Simulation summary

Re3Nb2Ta(110) surface in Pm by r²SCAN -> surface energy σ 3.01 J m⁻²
SnGa2ZnN4(100) surface in Cmc21 by r²SCAN -> surface energy σ 1.54 J m⁻²
NbLi3O4 in I-42m by r²SCAN -> ρ 3.26 g cm⁻³, signed distance to the hull of all other phases (positive above) 47 meV/atom, crystal binding energy relative to isolated atoms 5.40 eV per atom
ZnNiB2O5 in P-1 by PBEsol -> enthalpy of formation -1.80 eV per atom
Hf6PbO13 in P-1 by r²SCAN -> bulk modulus 170 GPa
RaB6 in Pm-3m by HSE06 -> calculated lowest direct bandgap 0.69 eV, calculated E_gap with SO coupling 0.69 eV
SeO2 in P21 by G0W0 with spin-orbit coupling -> calculated band gap Eg 5.04 eV
3BS (Pb4O8SH2) by r²SCAN+rVV10 -> calculated band gap Eg 3.05 eV
Al13Li12O26 in R-3, neutral O vacancy, O-rich regime by r²SCAN -> ΔEf 0.37 eV
InSe in R-3m by HSE06 -> calculated lowest direct bandgap 1.11 eV, calculated E_gap with SO coupling 1.08 eV [experiment: InSe (layered): smallest direct gap 1.42 eV (optical); InSe (γ (InSe-I)): band gap 1.27 eV (298 K)]
Rh2LaAs in Cmcm by HSE06 -> calculated band gap Eg 0.00 eV
AuK2(0001) surface in P63/mmc by r²SCAN+rVV10 -> surface energy σ 0.17 J m⁻²